Crystal	Symmetry	Method	Result
Rh<sub>3</sub>IrSn<sub>4</sub>	Pm	r²SCAN	resistivity times mean free path along worst axis 29.5 ×10⁻¹⁶ Ω m²
CaAg<sub>2</sub>InF<sub>8</sub>	P2/m	r²SCAN	Curie temperature 26 K; mean field temperature 105 K; Curie Weiss temperature 105 K; magnon bandwidth 215 meV
BaAcBiO<sub>4</sub>	Imma	r²SCAN	volume 20.9 Å³/atom
NdMnGeH	P4/nmm	r²SCAN	bulk modulus 79 GPa
RbFeCl₃·2H₂O	Pcca	r²SCAN+U	gap slope with pressure 3.6 meV/GPa; calculated gap slope with log volume -0.07 eV; calculated least direct gap slope with log volume -0.07 eV; log moment slope with log volume 0.00; hydrostatic bulk modulus 20.1 GPa
NbNi<sub>4</sub>Pd	F-43m	r²SCAN	absorption of a small sphere in water (400 to 700 nm) 11 μm²/μm³; absorption of a small sphere in water (700 to 1350 nm) 2.9 μm²/μm³
C<sub>11</sub>H<sub>12</sub>N<sub>4</sub>O	P-1	r²SCAN+rVV10	field gradient Vzz (O) -13.8 ×10²¹ V/m²; field gradient's asymmetry (O) 0.40; quadrupole coupling size (O) 8.55 MHz; highest NQR line (O) 2.49 MHz
VRh<sub>2</sub>	Pnma	r²SCAN	states at the Fermi level per eV per atom of its element (V 3d) 0.86; states at the Fermi level per eV per atom of its element (Rh 4d) 0.64